First-principles data

| formula | system | theory | remark | total cross section for ionization by electron impact at 10 eV [Å²] | total cross section for ionization by electron impact at 12 eV [Å²] | total cross section for ionization by electron impact at 15 eV [Å²] | total cross section for ionization by electron impact at 20 eV [Å²] | total cross section for ionization by electron impact at 30 eV [Å²] | total cross section for ionization by electron impact at 50 eV [Å²] |
|---|---|---|---|---|---|---|---|---|---|
| gaseous Ti(tBu)Cl3 | name: (tert-butyl)trichlorotitanium | binary-encounter-Bethe (BEB) theory on Hartree-Fock orbitals with an ωB97M-V threshold | not checked against measurements; Hartree-Fock's electronic state may differ from DFT's | 0.0828 | 0.326 | 1.99 | 7.13 | 14.5 | 20.6 |
| gaseous SiMeF | name: fluoro(methyl)silicon | binary-encounter-Bethe (BEB) theory on Hartree-Fock orbitals with an ωB97M-V threshold | not checked against measurements | 0.198 | 0.628 | 1.19 | 2.62 | 4.82 | 6.58 |